Pb4Si4Ge5C3 in No. 44
functional: PET-MAD-S 1.6 (machine-learned potential)
ΔHf: 0.50 eV per atom

Pb3O4 in No. 55, palladium atom occupying a lead lattice site (site 1 of 2), 1 in 12
functional: r2SCAN
unit-cell edge length b: 9.841 Å
c lattice constant: 3.391 Å
average nearest-neighbor distance at the 6-coordinate dopant site: 2.042 Å
ΔV_atom/V_atom: -3.482 %

RhNi4Al5 in No. 123
functional: r2SCAN
D(E) averaged from about 0.2 eV below to about 0.2 eV above EF: 0.374 states/eV per atom

Pt8Ge (100) in No. 139, 8.3 Å film
functional: PBEsol
computed bandgap: 0.00 eV

Ge7S2Se2Te3 in No. 8, neutral germanium self-interstitial, 56-atom cell, from the pure elements
functional: HSE06
remark: doubtful: it includes the strain energy of another functional's geometry
formation energy E_f: 2.46 eV

ScZrBi, (001) film, about 8 Å thick (on the ordered crystal's own axes), with Lu for the outermost Sc
functional: HSE06
D(E) averaged from about 0.2 eV below to about 0.2 eV above EF: 0.520 states/eV per atom

Ti4CoAg in No. 123, neutral silver vacancy, 24-atom cell
functional: r2SCAN
D(E) averaged from about 0.4 eV below to about 0.4 eV above EF: 0.676 states/eV per atom
spin polarization around the Fermi energy: 7.88 %
net spin magnetic moment per cell: 2.423 μ_B
maximum local spin moment: 1.194 μ_B

Au6Sn3Bi in No. 36
functional: PBEsol
cell parameter a: 9.252 Å
unit-cell edge length b: 10.75 Å
c lattice constant: 8.951 Å
density: 13.03 g/cm3
mean nearest-neighbour distance: 2.779 Å
min. internuclear distance: 2.761 Å

Ti2InAl in P4/mmm
functional: PBEsol
D(E) averaged from about 0.4 eV below to about 0.4 eV above EF: 0.826 states/eV per atom

ScCo2BSi in I4mm, (100) surface, 7.2 Å film
functional: rev-vdW-DF2
D(E) averaged from about 0.2 eV below to about 0.2 eV above EF: 0.652 states/eV per atom

W2SeTe3 in No. 26
functional: rVV10
bulk modulus K: 42 GPa

FrRhF6 in No. 148, chlorine atom occupying a fluorine lattice site, 1 in 18
functional: SCAN+rVV10
computed width of the largest electronic gap close to EF: 2.235 eV
computed ε(lowest unoccupied) − ε(highest occupied): 0.279 eV

UBiTe (100) in No. 129, 10.9 Å film
functional: PET-OMat-S (machine-learned potential)
surface formation energy: 0.58 J m⁻²

Mg3Y2Cu in No. 166, neutral yttrium vacancy, 24-atom cell, from the pure elements
functional: PET-OMAD-S (machine-learned potential)
formation energy E_f: 1.54 eV

MgLaYAg in No. 99, lead atom occupying a magnesium lattice site, 1 in 8
functional: r2SCAN
ΔE_sub: -1.42 eV

SrNi2ZnF8 in No. 65
functional: r2SCAN
ΔHf: -2.75 eV per atom

Y2AgNi3Ge4 in No. 21, lanthanum atom occupying an yttrium lattice site, 1 in 6
functional: PBEsol
ΔE_sub: 0.02 eV

RbAgH2Br4 (010) in No. 23, 12.1 Å film
functional: HSE06
film thickness (nucleus to nucleus): 11.07 Å
min. internuclear distance: 1.508 Å

Pd6SiSb2 (10-10) in No. 189, 6.0 Å film
functional: r²SCAN+SOC
D(E) averaged from about 0.2 eV below to about 0.2 eV above EF: 0.482 states/eV per atom

RbAuBr4 in No. 14
functional: sX-LDA
computed bandgap: 2.05 eV

Si4Ge3Sn in Pmm2, P substituting for Si (next to 4 Ge), under +4.5% of biaxial strain in the (010) plane ({110} on the underlying cubic axes), 6.25% P
functional: PBEsol
computed ε(lowest unoccupied) − ε(highest occupied): 0.000 eV

CaLa2Pt2PdSn3 in No. 38
functional: PBEsol
Debye temperature derived from elastic moduli: 254.4 K

Cr3N2 (0001) in No. 167, 7.1 Å film
functional: LDA
remark: doubtful: it includes the strain energy of another functional's geometry
surface formation energy: 2.63 J m⁻²

YAlO3 perovskite, lanthanum atom occupying an yttrium lattice site, 1 in 8
functional: HSE06
computed width of the largest electronic gap close to EF: 7.157 eV
computed ε(lowest unoccupied) − ε(highest occupied): 7.157 eV

Sr4SnP in P4/mmm, (101) surface, 17.4 Å film
functional: WC
electron work function: 2.01 eV

Mn2CuAs2O8 (001) in No. 2, 18.5 Å film
functional: HSE12
maximum local spin moment: 4.376 μ_B

Ca5Au4Ge in No. 123
functional: TM
computed bandgap: 0.00 eV

Cd3HgZn2Se6 in No. 8, neutral selenium vacancy (next to 2 Cd and 2 Zn), 36-atom cell
functional: revPBE0
remark: doubtful: the step to a band edge, which was taken from another method's bands, may not hold here
computed width of the largest electronic gap close to EF: 2.555 eV
computed ε(lowest unoccupied) − ε(highest occupied): 2.555 eV

6H-perovskite Ba3LaRu2O9, neutral oxygen self-interstitial, 30-atom cell
functional: PBEsol
computed ε(lowest unoccupied) − ε(highest occupied): 0.000 eV

SeO2 in No. 26, antimony atom occupying a selenium lattice site (site 2 of 2), 1 in 8
functional: rVV10
cell parameter a: 5.269 Å
unit-cell edge length b: 4.168 Å
c lattice constant: 8.275 Å
average nearest-neighbor distance at the 3-coordinate dopant site: 2.021 Å
ΔV_atom/V_atom: 3.158 %

HfZrSiGeO8 in I-4m2
functional: optB88-vdW
me*: 0.79 m_e

Al2V2O7 (001) in No. 15, 4.8 Å film
functional: MGGAC
maximum local spin moment: 1.002 μ_B